Calculated properties

HSE06 gives CrRhTaO6 in P4_2nm a highest Cr on-site moment magnitude within atom-centered spheres of 2.35 μB and a highest Rh on-site moment magnitude within atom-centered spheres of 0.47 μB.